Computed values

We ran DD-RSH-CAM on W on Y's site in rhombohedral YOF (R-3m) and found that its max. stable charge state q is 3 e.
We ran DD-RSH-CAM on interstitial Ru in zinc-blende BP (F-43m) (remark: a lower state may be missing; a charge may not be stable; this method missed its lab check) and found that its max. stable charge state q is 2 e.
We ran DD-RSH-CAM on Mg on As's site in α-As2Te3 (C2/m) (on the 4i site with 6 Te neighbours at a mean 2.88 Å) (remark: this method missed its lab check) and found that its max. stable charge state q is 0.00 e and its lower end of the stable charge-state range is -1 e.
When interstitial Al in cubic ordered InAs0.25P0.75 (P-43m) (atomically ordered alloy) is calculated with r2SCAN+rVV10 with HSE06 band edges (remark: a further charge may be stable; a lower state may be missing), the max. stable charge state q is 3 e and the lower end of the stable charge-state range is 0.00 e.
We ran r2SCAN+rVV10 with HSE06 band edges on Pt on In's site in zinc-blende InP (F-43m) (remark: a further charge may be stable) and found that its max. stable charge state q is 1 e.
We ran r2SCAN with HSE06 band edges on interstitial Al in diamond (C) (remark: a lower state may be missing) and found that its max. stable charge state q is 3 e and its lower end of the stable charge-state range is -2 e.
When As at the Hf position in triclinic ordered Hf0.5Zr0.5O2 (P-1) (atomically ordered alloy) is calculated with DD-RSH-CAM (remark: this method missed its lab check), the max. stable charge state q is 1 e and the lower end of the stable charge-state range is -1 e.
When N at the O position in anatase (TiO2) is calculated with hybrid DFT (HSE06) (remark: a further charge may be stable; not checked against measurements), the max. stable charge state q is 5 e and the lower end of the stable charge-state range is -1 e.
We ran hybrid DFT (HSE06) on Na at the Ga position in monoclinic Ga2O3 (Wyckoff letter i, multiplicity 4, bonded to 6 O, mean bond length 1.99 Å) (remark: a further charge may be stable) and found that its max. stable charge state q is 3 e and its lower end of the stable charge-state range is -2 e.
We ran r2SCAN with HSE06 band edges on interstitial B in InAl7N8 (Cm) (an ordered alloy) (remark: a lower state may be missing) and found that its max. stable charge state q is 3 e and its lower end of the stable charge-state range is -1 e.
We ran hybrid DFT (HSE06) on In at the Si position in tetragonal ordered Ge0.25Si0.75 (P-4m2) (ordered alloy, 2g site coordinated by 2 Si and 2 Ge, mean distance 2.38 Å) (remark: this method missed its lab check) and found that its max. stable charge state q is 0.00 e and its lower end of the stable charge-state range is -1 e.
When Co at the Al position in CuAu-I Ga0.5Al0.5As (atomically ordered alloy) is calculated with r2SCAN with HSE06 band edges (remark: a charge may not be stable; a further charge may be stable; this method missed its lab check), the max. stable charge state q is 2 e.
We ran hybrid DFT (HSE06) on Li at the Sn position in α-SnO (P4/nmm) (remark: this method missed its lab check) and found that its max. stable charge state q is 0.00 e and its lower end of the stable charge-state range is -1 e.
We ran hybrid DFT (HSE06) on Ge on In's site in ZnInGaO4 (R3m) (remark: this method missed its lab check) and found that its max. stable charge state q is 1 e and its lower end of the stable charge-state range is 0.00 e.
We ran r2SCAN with HSE06 band edges on Ga at the Ce position in ceria (CeO2) (Fm-3m) (remark: this method missed its lab check) and found that its max. stable charge state q is 3 e and its lower end of the stable charge-state range is -1 e.
We ran hybrid DFT (HSE06) on Ga at the Sr position in cubic TiSrO3 (remark: this method missed its lab check) and found that its max. stable charge state q is 1 e and its lower end of the stable charge-state range is -1 e.
When As at the Si position in 3C-SiC is calculated with DD-RSH-CAM (remark: a further charge may be stable; this method missed its lab check), the max. stable charge state q is 1 e and the lower end of the stable charge-state range is 0.00 e.
When Y on Si's site in α-Si3N4 (P31c) (on the 6c site with 4 N neighbours at a mean 1.74 Å) is calculated with r2SCAN with HSE06 band edges (remark: a charge may not be stable; the carriers may be the host's own; this method missed its lab check), the max. stable charge state q is 3 e.
When vanadium at the Al position in cubic AlAs is calculated with DD-RSH-CAM (remark: this method missed its lab check), the max. stable charge state q is 0.00 e and the lower end of the stable charge-state range is -1 e.
When interstitial Al in tetragonal BaTiO3 (P4mm) is calculated with hybrid DFT (HSE06) (remark: the perfect host is probably unstable at 0 K; a lower state may be missing; a further charge may be stable; this method missed its lab check), the max. stable charge state q is 3 e and the lower end of the stable charge-state range is 0.00 e.
We ran r2SCAN with HSE06 band edges on interstitial F in β-MoSi2 (P6222) (remark: a lower state may be missing; a further charge may be stable; this method missed its lab check) and found that its max. stable charge state q is 1 e and its lower end of the stable charge-state range is -1 e.
We ran hybrid DFT (HSE06) on Ge at the La position in C-type La2O3 (lattice site of multiplicity 8 and Wyckoff letter a, bonded to 6 O, bond lengths averaging 2.45 Å) (remark: this method missed its lab check) and found that its max. stable charge state q is 1 e and its lower end of the stable charge-state range is -1 e.
When F at the P position in 3C-GaP is calculated with r2SCAN with HSE06 band edges (remark: a further charge may be stable), the max. stable charge state q is 2 e and the lower end of the stable charge-state range is 0.00 e.
When interstitial carbon within the layer of free-standing single-layer 1T-SnS2 is calculated with hybrid DFT (HSE06) (remark: a charge is only barely stable), the upper limit of the stable charge-state range is 2 e and the lowest accessible stable charge state q is -1 e.
We ran hybrid DFT (HSE06) on Re_Mo in free-standing monolayer 2H-MoTe2 and found that its upper limit of the stable charge-state range is 1 e and its lowest accessible stable charge state q is -1 e.
When Ge at the Zn position in ordered inverse spinel SnZn2O4 (P4122) (lattice site of multiplicity 4 and Wyckoff letter a, bonded to 6 O, bond lengths averaging 2.13 Å) is calculated with hybrid DFT (HSE06) (remark: a further charge may be stable; a lower state may be missing), the max. stable charge state q is 2 e and the lower end of the stable charge-state range is 0.00 e.
We ran hybrid DFT (HSE06) on interstitial N in monoclinic ZrO2 (remark: a lower state may be missing; a further charge may be stable; this method missed its lab check) and found that its max. stable charge state q is 3 e.
When Si at the Be position in wurtzite BeO is calculated with DD-RSH-CAM (remark: a further charge may be stable), the max. stable charge state q is 2 e and the lower end of the stable charge-state range is -4 e.
We ran r2SCAN with HSE06 band edges on interstitial B in monoclinic ordered Sc0.125Al0.875N (Cm) (atomically ordered alloy) (remark: a lower state may be missing; a further charge may be stable) and found that its max. stable charge state q is 3 e.
When As at the S position in triclinic ordered GeSe0.75S0.25 (P-1) (atomically ordered alloy) is calculated with DD-RSH-CAM (remark: this method missed its lab check), the max. stable charge state q is 0.00 e and the lower end of the stable charge-state range is -1 e.
When Sn on Hf's site in HfO2 (P42/nmc) is calculated with r2SCAN with HSE06 band edges (remark: a further charge may be stable), the max. stable charge state q is 0.00 e and the lower end of the stable charge-state range is -2 e.
We ran hybrid DFT (HSE06) on H at the Sb position in cubic GaSb (remark: a charge may not be stable; a further charge may be stable) and found that its max. stable charge state q is 2 e.